Computed values

trigonal CdMgCaCl6 (P-31c) by r2SCAN with spin–orbit coupling => valence-band spin splitting 0.00 meV, coefficient α of the SOC-induced valence-band spin splitting 0.00 eV Å, magnitude of the conduction-band spin splitting 0.00 meV, spin-splitting strength α in the conduction band 0.00 eV Å
triclinic LiIBr5 (P-1) by r2SCAN+rVV10 => formation energy -0.46 eV/atom
monoclinic GaAuMgCa (C2/m) by r2SCAN => mean Bader effective charge QB of Ca 1.37 e, mean Bader effective charge QB of Mg 1.08 e, mean Bader effective charge QB of Au -2.18 e, mean Bader effective charge QB of Ga -0.27 e
orthorhombic Ga5Ag5Ba2 (Amm2) by r2SCAN => PDOS(EF) of barium 5d orbitals per eV per atom of Ba 0.57, PDOS(EF) of silver 4d orbitals per eV per atom of Ag 0.051, PDOS(EF) of gallium 4s orbitals per eV per atom of Ga 0.064, PDOS(EF) of gallium 4p orbitals per eV per atom of Ga 0.31
tetragonal RuNi2Nb2 (P4/mbm) by r2SCAN => PDOS(EF) of niobium 4d orbitals per eV per atom of Nb 0.69, PDOS(EF) of nickel 3d orbitals per eV per atom of Ni 0.36, PDOS(EF) of ruthenium 4d orbitals per eV per atom of Ru 0.49
orthorhombic Zn5AuCa6 (Cmmm) by r2SCAN => plasma frequency ωp 5.10 eV, square root of the mean-square Fermi velocity 6.30 ×10⁵ m/s, ρ0λ product 12.9 ×10⁻¹⁶ Ω m², minimum plasma energy ħω_p 4.74 eV, maximum plasma frequency 5.50 eV, figure of merit ρλ along the optimal transport axis 11.4 ×10⁻¹⁶ Ω m²
CdZnSn2Sb4 (I-4) by r2SCAN+rVV10 => formation energy -0.06 eV/atom
monoclinic PaK3Br6 (P21/c) by HSE06 => calculated minimum direct band gap 1.72 eV
tetragonal Sn2PtY (P4/nmm) by r2SCAN => plasma frequency ωp 4.78 eV, square root of the mean-square Fermi velocity 8.58 ×10⁵ m/s, ρ0λ product 19.5 ×10⁻¹⁶ Ω m², minimum plasma energy ħω_p 1.02 eV, maximum plasma frequency 5.81 eV, figure of merit ρλ along the optimal transport axis 13.2 ×10⁻¹⁶ Ω m²
triclinic C7H9AuN4S2 (P-1) by r2SCAN+rVV10 => electron effective mass for density of states calculations 4.8 m_0, 300 K effective density of conduction-band states NC 2.6e+20 cm^-3, energy of the next conduction band above the lowest one 0.01 eV, hole mass 0.72 m_0, hole density-of-states effective mass 1.9 m_0, 300 K effective density of valence-band states NV 6.5e+19 cm^-3
orthorhombic AlZn2CuLa (Imm2) by r2SCAN => worst-axis ρ0λ 17.7 ×10⁻¹⁶ Ω m²
trirutile ferrous tantalate by r2SCAN+U => bandgap pressure coefficient αP -16.2 meV/GPa, calculated band gap volume deformation potential 3.31 eV, calculated hydrostatic deformation potential of the lowest direct gap (dE/d ln V) 3.09 eV, normalized volume derivative of the magnetic moment, (V/M)(dM/dV) 0.07, modulus of hydrostatic compression 205 GPa
KYbP3O9 (P-6c2) by r2SCAN => NN P–O separation 1.49 Å, NN Yb–O separation 2.35 Å, NN K–O separation 2.79 Å
hexagonal U3Rb3Ge2O13 (P-62c) by r2SCAN+U => calculated electronic band gap 2.45 eV
monoclinic Pb3Na2Cl8 (C2/m) by r2SCAN+rVV10 shifted to the HSE06 gap => direct absorption onset at α = 1 μm⁻¹ 4.49 eV, calculated optical absorption onset relative to Eg 0.11 eV, direct absorption onset at α = 10 μm⁻¹ 4.92 eV, coefficient of direct absorption for 589 nm light 0.00 per μm, maximum theoretical PV efficiency for a 0.5-micrometer-thick absorber (direct absorption only) 0.0 %
monoclinic SnPuBr5 (P21/m) by r2SCAN+rVV10 => principal EFG component Vzz at the Sn site -4.05 ×10²¹ V/m², asymmetry parameter of the electric field gradient at Sn 0.89